Simulation summary

Calculations on tetragonal KMn2SbTe [I4mm, #107] with r²SCAN yield a maximum altermagnetic spin splitting of 0.62 eV, an average AM spin splitting of 0.257 eV and an altermagnetic (AM) stabilisation energy ΔE = min(E_non-AM) − min(E_AM) of 2.8 meV per magnetic atom. Calculations on AuTe2Br [Cmcm] with r²SCAN+D4 yield an average volume per atom of 28.7 Å^3/atom. With r²SCAN, we obtain for hexagonal AlLi3 [P63/mmc, #194] (non-spin-polarized) an enthalpy of formation of -0.04 eV per atom. Calculations on rock-salt MgSe [Fm-3m] with r²SCANh yield an average volume per atom of 20.4 Å^3/atom. With r²SCAN, we obtain for hexagonal sodium yttrium tetrafluoride [P-6, #174] a calculated density of 4.33 g/cm^3, a formation energy with respect to competing phases of 11 meV per atom and a cohesive energy per atom of 5.45 eV per atom. Experiment gives NaYF4 (β, fluorite structure, Fm-3m) a density of 3.87 g/cm³ (298 K). Calculations on rhombohedral KO2Sc [R-3m, #166] with r²SCAN yield a G of 69 GPa and a Young's modulus of 172 GPa. With r²SCAN+U, we obtain for tetragonal Ni2O6Sr3 [I4/mmm, #139] (remark: the magnetic order is undecided) a magnetic moment of 0.00 μ_B/atom. With r²SCAN+D4, we obtain for triclinic Al2Br6Hg5I2 [P-1, #2] a magnitude of the lattice energy of 308.7 kJ mol⁻¹.